According to PBEsol, Cd4MgBeSe5Te (space group Cm) has a theoretical band-gap energy of 0.81 eV.
According to rMS-RPBEl, ScBiSb2Se2Te4 (space group Pm) (+1.5% biaxial strain in the (010) plane, other dimensions held) has a theoretical band-gap energy of 0.63 eV.
At the PBEsol0 level, orthorhombic ordered Ge₀.₅Si₀.₅O₂ (space group Cmmm, no. 65) (applied [001]–[100] shear of +1.5%) shows a theoretical band-gap energy of 5.95 eV.
According to evGW@r2SCAN, orthorhombic Ag1 In1 S1 Te1 (space group I2₁2₁2₁, no. 24) has a theoretical band-gap energy of 1.06 eV.